DFT results

sodium hexafluorobismuthate (space group #148)
functional: r²SCAN
shear modulus: 9 GPa
Young's modulus: 22 GPa